Calculated properties

| Crystal | Theory | Remark | Result |
|---|---|---|---|
| MgAl2O4(111) [Fd-3m]/Al4C3(0001) [R-3m] | r2SCAN+rVV10 | - | separation work 1.95 J m⁻²; shortest distance across the interface 1.91 Å; interface dipole potential step ΔV -1.90 eV |
| Sr2Sn(100) [Pnma]/BaSb2O6(11-20) [P-31m] | r2SCAN+rVV10 | - | separation work 2.23 J m⁻²; shortest distance across the interface 2.35 Å; interface dipole potential step ΔV -1.69 eV |
| MgF2(110) [P4_2/mnm]/MgTe2O5(110) [Pbcn] | r2SCAN+rVV10 | - | separation work 0.706 J m⁻²; shortest distance across the interface 1.99 Å; interface dipole potential step ΔV 0.0858 eV |
| HfO2(101) [P4_2/nmc]/WS2(0001) [P6_3/mmc] | r2SCAN+rVV10 | - | separation work 0.354 J m⁻²; shortest distance across the interface 2.92 Å; interface dipole potential step ΔV 0.0803 eV |
| Mo-terminated MoC(0001) (tungsten carbide structure) with a W(110) overlayer | r2SCAN+rVV10 | - | ideal work of separation (W_sep) 6.19 J m⁻²; metal–substrate work of adhesion Wa (not exceeding 2σ_metal) 6.19 J m⁻²; contact angle (CA) 54.4 deg; equilibrium interfacial distance d0 2.33 Å |
| P42/mnm MnF2(100) on R-3m Sr2NI(10-11) | r2SCAN+rVV10 | - | separation work 0.581 J m⁻²; shortest distance across the interface 2.47 Å; interface dipole potential step ΔV -0.158 eV |
| NbN(10-10) [P-6m2]/CaSnO3(010) [Pnma] | r2SCAN+rVV10 | this method failed a lab check: work of separation | separation work 1.81 J m⁻² |
| R-3c GaF3(10-14) on Pm-3m KZnF3(110) | r2SCAN+rVV10 | - | separation work 1.29 J m⁻²; shortest distance across the interface 1.86 Å; interface dipole potential step ΔV 2.37 eV |
| LaZn5(11-21) [P6/mmm]/BaAgSb(10-10) [P6_3/mmc] | r2SCAN+rVV10 | this method failed a lab check: work of separation | separation work 1.10 J m⁻² |
| ZnO(11−20) (wurtzite structure) with an Ir(001) overlayer | r2SCAN+rVV10 | this method failed a lab check: a work of adhesion's change between two substrates | ideal work of separation (W_sep) 1.94 J m⁻²; metal–substrate work of adhesion Wa (not exceeding 2σ_metal) 1.94 J m⁻²; contact angle (CA) 117 deg |
| Fm-3m NaF(100) on I-43m Ca4Al6O13(100) | r2SCAN+rVV10 | - | separation work 0.708 J m⁻²; shortest distance across the interface 1.81 Å; interface dipole potential step ΔV 0.810 eV |
| GeSb2Te4(0001) [R-3m]/Sb2Te3(0001) [R-3m] | r2SCAN+rVV10 | - | separation work 0.340 J m⁻²; shortest distance across the interface 3.87 Å; interface dipole potential step ΔV -0.00203 eV |